Computed values

* ordered In0.5Al0.5P in No. 156, 33% unlike-species pairs, P3m1 ordering: WC (remark: doubtful: it includes the strain energy of another functional's geometry) energy per atom referenced to the P3m1-ordered phase with 17% unlike pairs -1.795 meV per atom
* ordered Ga0.5Al0.5N in No. 156, 50% unlike-species pairs, P3m1 ordering: LDA (remark: doubtful: it includes the strain energy of another functional's geometry) energy per atom referenced to the P3m1-ordered phase with 17% unlike pairs 1.778 meV per atom
* ordered Mg0.5Zn0.5O in No. 156, 33% unlike-species pairs, P3m1 ordering: revPBE (remark: doubtful: it includes the strain energy of another functional's geometry) energy per atom referenced to the P3m1-ordered phase with 17% unlike pairs -2.496 meV per atom
* CuPt-ordered InP0.5As0.5: GFN1-xTB (tight binding) energy per atom referenced to the P3m1-ordered phase with 17% unlike pairs -6.371 meV per atom
* Ga2AlN3 in P3m1, P3m1 order with 33% unlike pairs: PET-OMat-S (machine-learned potential) energy per atom referenced to the P3m1-ordered phase with 17% unlike pairs 0.643 meV per atom
* NbW2C3 in P-6m2, P3m1 order with 33% unlike pairs: r2SCAN (remark: doubtful: the cells may differ in a second way, such as a distortion that only some of them made, so their differences needn't come from the stated change) energy per atom referenced to the P3m1-ordered phase with 17% unlike pairs -420.7 meV per atom
* yttrium scandium aluminum nitride YSc3Al2N6 in No. 156, 8% unlike-species pairs, P3m1 ordering: revTPSS (remark: doubtful: it includes the strain energy of another functional's geometry) energy per atom referenced to the P3m1-ordered phase with 17% unlike pairs 2.296 meV per atom